Formula & System & Functional & Remark & Reaction enthalpy at 298 K [kJ/mol] \\
\hline
gas-phase reaction Ru(dmpd)2 + NH3 → Ru(dmpd)(NH2) + Hdmpd & dmpd: 2,4-dimethylpentadienyl & CCSD(T)//PBE0-D3(BJ) & not checked against measurements & 185.2 \\
gas-phase ligand exchange SiH2Cl2 + SiH2Cl2 → SiHCl3 + SiH3Cl & - & CCSD(T)//ωB97X-D3(BJ) & not checked against measurements & 0.2 \\